Calculated properties

Al₂Ho₅Os₂Th₃ (No. 216); r²SCAN; rigidity modulus 25.3 GPa; elastic modulus 68.2 GPa